Task: estimate the G0W0 from r2SCAN result for chalcopyrite BeSnAs2 in I-42d (start: r²SCAN).
Answer: min. E_g^dir (G0W0, r2SCAN start) 1.73 eV and smallest vertical gap minus band gap by single-shot GW on r2SCAN orbitals 0.21 eV